Ta(CH3)2Cl(ads) → Ta(CH3)Cl(ads) + CH3(ads) on ε-TaN(10-11) (N termination) by optB88-vdW//rev-vdW-DF2 (remark: this method puts whole depositions too far uphill) → energy of reaction with all species adsorbed separately -0.40 eV
surface reaction SiH4(ads) → SiH3(ads) + H(ads) on Ni/Si-terminated NiSi(111) with 2.6 Si adatoms per nm², cell cross-section 1.16 nm^2 by RPBE//rev-vdW-DF2 (remark: not checked against measurements) → energy of reaction with all species adsorbed separately -0.72 eV